DFT results

| formula | space group | functional | remark | Debye characteristic temperature from elastic data [K] |
|---|---|---|---|---|
| tetragonal ordered Cs0.5Rb1.5Se | No. 115 | PBEsol | - | 128.3 |
| HfZr3CN2 | Imm2 | PBEsol | - | 498.1 |
| tetragonal Rh2Cd3AuZn6 | No. 107 | PET-OMat-S (machine-learned potential) | - | 195.5 |
| orthorhombic ordered Mg0.5Hg0.5S | No. 31 | PET-OMAD-S (machine-learned potential) | - | 208.0 |
| orthorhombic Li2ZnCl2Br2 | No. 65 | PBEsol | - | 242.7 |
| trigonal Be3ZnS3Se | No. 156 | PBEsol | - | 502.6 |
| rhombohedral Ba3Lu4O9 | No. 148 | PBEsol | - | 348.1 |
| trigonal SrMgAsH | No. 156 | PBEsol | doubtful: it relaxed to a cell whose proportions differ from the given one's by over 8% | 297.4 |
| tetragonal LaNaOS | No. 129 | optB88-vdW | - | 342.6 |
| rhombohedral Ti2InS | No. 160 | PBEsol | - | 423.2 |
| tetragonal V4Fe3Co3Al2 | No. 139 | MACE-MPA-0 (machine-learned potential) | - | 440.7 |
| trigonal ZrSi2O6 | No. 162 | LDA | - | 874.6 |
| TlMgGaCl6 | P312 | PBEsol | - | 182.2 |
| orthorhombic Tl5P3S3 | No. 25 | PET-OMat-S (machine-learned potential) | - | 154.3 |
| trigonal Ga2B4As3Sb3 | No. 156 | PBEsol | - | 423.3 |
| Ga3AlP2N2 | Amm2 | PET-OMat-S (machine-learned potential) | - | 527.5 |
| tetragonal In4NP2Sb | No. 115 | PBEsol | - | 246.3 |
| Cu2ZnSiO4 | C2/m | PBEsol | - | 503.9 |
| trigonal Sr2Zn2O2SeTe | No. 156 | PBEsol | - | 273.2 |
| tetragonal LiSr2AuO4 | No. 123 | HSE06 | - | 369.1 |
| monoclinic MnCo2Ni2 | No. 12 | MEAM (force field) | - | 433.5 |
| orthorhombic B4NP2As | No. 25 | PET-OMAD-S (machine-learned potential) | - | 842.6 |
| Ca4MgTe5 | Immm | SevenNet-l3i5+D3(BJ) (machine-learned potential) | - | 230.2 |
| triclinic Sr4HfGe3O12 | No. 2 | r2SCAN | - | 611.0 |
| orthorhombic Mo3Rh2Cu3 | No. 38 | PBEsol | - | 303.8 |
| tetragonal silver aluminum telluride | No. 115 | PBEsol | - | 188.0 |
| orthorhombic Pb4SSe2Te | No. 65 | r2SCAN | - | 202.7 |
| trigonal Y2Se2Te | No. 164 | PBEsol | - | 199.2 |
| trigonal Sc2O2Se | No. 164 | rVV10 | - | 525.4 |
| InGa3PSb3 | R3m | PBEsol | - | 257.5 |
| LaZr2Ni | P4/mmm | PBEsol | - | 240.4 |
| perovskite MgGeO3 | Pnma | PBEsol | - | 747.0 |